Compound; Case; Functional; Remark; Result
the gas-phase reaction NbCl5 + SiH4 → NbHCl4 + SiH3Cl; -; ωB97M-V//PBE0-D3(BJ); not checked against measurements; "ΔH_298K for the reaction 12.1 kJ/mol; Gibbs energy change on reaction at 298 K and 1 bar 4 kJ/mol; Gibbs energy change on reaction at 500 K and 1 bar -2 kJ/mol; Gibbs energy change on reaction at 700 K and 1 bar -9 kJ/mol"
gas-phase oxidative addition of Si₂H₆ to Pt(CH₂CHCH₂)₂ to form Pt(CH₂CHCH₂)₂(SiH₃)₂; -; PW6B95-D3(BJ)//ωB97X-D3(BJ); the same calculation in ωB97M-V missed its lab check on transition metals' reaction enthalpies; 298 K reaction enthalpy -64.3 kJ/mol
gas-phase reaction AlH2(EtCp) → AlH(EtCp) + H; -; PBE0-D3(BJ); not checked against measurements; "ΔH_298K of reaction 316.2 kJ/mol; entropy change on reaction at a temperature of 298 K and a pressure of 1 bar 114 J/(mol K)"
gas-phase reaction Cu(hfac) + H2O → Cu(OH) + Hhfac; hfac: hexafluoroacetylacetonato; ωB97M(2)//PBE0-D3(BJ); not checked against measurements; ΔH_298K for the reaction 139.1 kJ/mol
the gas-phase reaction Hf(CH3)2Cp2 + HOSiH2OSiH2OH → Hf(OSiH2OSiH2OH)(CH3)Cp2 + CH4; "second reactant: a molecular model of a pair of neighbouring silanols; surface modeled: silica"; PW6B95-D3(BJ)//ωB97X-D3(BJ); not checked against measurements; 298 K reaction enthalpy -210.9 kJ/mol
gas-phase silylation WH2Cp2 + SiH4 → WH(SiH3)Cp2 + H2; -; ωB97M-V//ωB97X-D3(BJ); not checked against measurements; "298 K reaction enthalpy -20.2 kJ/mol; reaction Gibbs energy Δ_rG at 100 °C and 1 bar -11.1 kJ/mol; reaction Gibbs energy Δ_rG at 200 °C and 1 bar -8.9 kJ/mol; reaction Gibbs energy Δ_rG at 300 °C and 1 bar -7.0 kJ/mol; reaction Gibbs energy Δ_rG at 400 °C and 1 bar -5.3 kJ/mol"
the gas-phase reaction Ti(iBu)4 → TiH(iBu)3 + Me2C=CH2; -; PBE0-D3(BJ); not checked against measurements; "ΔH_298K for the reaction 125.4 kJ/mol; reaction entropy at a temperature of 298 K and a pressure of 1 bar 171 J/(mol K)"
gas-phase reaction Ru(CH3)Cp(CO)2 → Ru(CH3)(CO)2 + Cp; -; r2SCAN-D4//PBE0-D3(BJ); not checked against measurements; ΔH_298K of reaction 400.1 kJ/mol
the gas-phase ligand exchange GeH4 + Zn(C2H5)2 → GeH3CH2CH3 + ZnH(C2H5); -; CCSD(T)//ωB97X-D3(BJ); not checked against measurements; 298 K reaction enthalpy -4.8 kJ/mol
the gas-phase reaction Si(CH3)3(OC(CH3)(CHC(CH3)(O))) → Si(CH3)3(OC(CH2)(CHC(CH3)(O))) + H; -; ωB97M(2)//PBE0-D3(BJ); not checked against measurements; ΔH_298K of reaction 375.3 kJ/mol
ligand-exchange pathway from SnCl₄ + Zn(C₂H₅)₂ to Sn(C₂H₅)Cl₃ + Zn(C₂H₅)Cl in the gas phase; -; CCSD(T)//ωB97X-D3(BJ); not checked against measurements; 298 K reaction enthalpy -104.5 kJ/mol
gas-phase reaction SiCl2(CH3)2 → C2H6 + SiCl2; -; RPBE//PBE0-D3(BJ); not checked against measurements; ΔH_298K of reaction 169.8 kJ/mol
gas-phase conversion of Si(CH₃)₄ to CH₃Si(CH₃)₂SiH₃ via silylation by Si₂H₆ with release of SiH₃CH₃; -; PBE0-D3(BJ)//ωB97X-D3(BJ); not checked against measurements; 298 K reaction enthalpy 7.4 kJ/mol
gas-phase reaction SiMe(NMe2)3 + H2O → SiMe(NMe2)2(OH) + HNMe2; -; ωB97M(2)//PBE0-D3(BJ); not checked against measurements; ΔH_298K for the reaction -43.0 kJ/mol
gas-phase oxidative addition Mo(CH2CHCH2)Cp(CO) + SiH4 → MoH(CH2CHCH2)(SiH3)Cp(CO); -; PBE0-D3(BJ)//ωB97X-D3(BJ); "the same calculation in ωB97M-V missed its lab check on transition metals' reaction enthalpies; the bond is only partly broken in the product"; 298 K reaction enthalpy -133.6 kJ/mol
gas-phase reaction Hf(CH3O)(MeCp)2(CH3) + C6H5OH → Hf(OC6H5)(MeCp)2(CH3) + CH3OH; "second reactant: a molecular model of a phenolic hydroxyl; surface modeled: an oxidised carbon mask, or a resist"; r2SCAN-D4//ωB97X-D3(BJ); not checked against measurements; 298 K reaction enthalpy -14.8 kJ/mol
the gas-phase reaction Al(CH3)2Br → Al(CH3)2 + Br; -; r2SCAN-D4//PBE0-D3(BJ); not checked against measurements; ΔH_298K of reaction 437.4 kJ/mol
gas-phase reaction Y(MeCp)3 + NH3 → Y(MeCp)2(NH2) + MeCpH; -; ωB97M-V//PBE0-D3(BJ); not checked against measurements; "ΔH_298K for the reaction 83.1 kJ/mol; Gibbs energy change on reaction at 298 K and 1 bar 69 kJ/mol; Gibbs energy change on reaction at 500 K and 1 bar 58 kJ/mol; Gibbs energy change on reaction at 700 K and 1 bar 46 kJ/mol"
gas-phase reaction AlH2(dmap) → AlH(CH3N(CH2)CH2CH(CH3)O) + H2; dmap: 1-dimethylamino-2-propoxide; RPBE//PBE0-D3(BJ); the same calculation in ωB97M-V missed its lab check; ΔH_298K of reaction 91.3 kJ/mol
the gas-phase reaction WO2 → WO + O; -; optB88-vdW//PBE0-D3(BJ); "not checked against measurements; spin-orbit coupling is treated only roughly; a ground state's spin is unsure"; ΔH_298K of reaction 714.2 kJ/mol
gas-phase reaction Zr(OEt)4 + HF → ZrF(OEt)3 + EtOH; -; ωB97M-V//PBE0-D3(BJ); not checked against measurements; "ΔH_298K for the reaction -48.5 kJ/mol; Gibbs energy change on reaction at 298 K and 1 bar -60 kJ/mol; Gibbs energy change on reaction at 500 K and 1 bar -71 kJ/mol; Gibbs energy change on reaction at 700 K and 1 bar -81 kJ/mol"
the gas-phase insertion GeCl4 + SiF2 → GeCl3SiClF2; -; r2SCAN-D4//ωB97X-D3(BJ); -; 298 K reaction enthalpy -196.9 kJ/mol
gas-phase reaction AlH3 → AlH + H2; -; optB88-vdW//PBE0-D3(BJ); the same calculation in ωB97M-V missed its lab check; ΔH_298K of reaction 113.6 kJ/mol
the gas-phase reaction BiH2(tBu) → BiH + isobutane; -; PBE0-D3(BJ); "not checked against measurements; spin-orbit coupling is treated only roughly"; "ΔH_298K for the reaction -18.4 kJ/mol; reaction entropy at a temperature of 298 K and a pressure of 1 bar 131 J/(mol K)"
gas-phase reaction Al(CH3CH(CH2)CH3)I2 → Al(CH3CH(CH2)CH3)I + I; -; RPBE//PBE0-D3(BJ); not checked against measurements; ΔH_298K of reaction 299.1 kJ/mol
formation of NbCl₄ and SiCl₄ from NbCl₅ and SiCl₃ via gas-phase abstraction; -; PBE0-D3(BJ)//ωB97X-D3(BJ); the same calculation in ωB97M-V missed its lab check on transition metals' reaction enthalpies; 298 K reaction enthalpy -165.1 kJ/mol
gas-phase reaction CuO → Cu + O; -; PBE0-D3(BJ); not checked against measurements; "ΔH_298K of reaction 269.8 kJ/mol; entropy change on reaction at a temperature of 298 K and a pressure of 1 bar 93 J/(mol K)"
the gas-phase oxidative addition RhCl(PF3)2 + Si2H6 → Rh(SiH3)2Cl(PF3)2; -; PW6B95-D3(BJ)//ωB97X-D3(BJ); "the same calculation in ωB97M-V missed its lab check on transition metals' reaction enthalpies; the bond is only partly broken in the product"; 298 K reaction enthalpy -127.7 kJ/mol
gas-phase ligand exchange NbH3Cp2 + SiH3N(CH3)2 → NbH2(N(CH3)2)Cp2 + SiH4; -; PW6B95-D3(BJ)//ωB97X-D3(BJ); not checked against measurements; 298 K reaction enthalpy 69.9 kJ/mol
gas-phase ligand exchange Cu(Me-amd) + AlCl3 → CuCl + Al(Me-amd)Cl2; Me-amd: N,N'-dimethylacetamidinate; r2SCAN-D4//ωB97X-D3(BJ); not checked against measurements; 298 K reaction enthalpy -136.7 kJ/mol
gas-phase reaction CH3CHCHN(CH3)CH3 → CH3N(CH3)CHCHCH2 + H; -; RPBE//PBE0-D3(BJ); not checked against measurements; ΔH_298K of reaction 320.4 kJ/mol
gas-phase reaction Y(OEt)3 → YH(OEt)2 + MeCHO; -; ωB97M(2)//PBE0-D3(BJ); not checked against measurements; ΔH_298K for the reaction 241.6 kJ/mol